## Si vacancy near the SiO2/Si0.5Ge0.5(001) interface (Si0.5Ge0.5 strained to Si), depth in Si0.5Ge0.5 = 4.9 Å relative to interface 1, first-shell neighbours 2×Ge, 2×Si
TASK results
remark: one site in one model; one charge is only metastable; the defect moves or rebonds away from this site; a nearby site is lower; a lower state of another sort isn't counted; the same calculation in HSE06 missed its lab check
thermodynamic charge transition level ε(-2/-3) referenced to the Si0.5Ge0.5 valence band maximum: 0.94 eV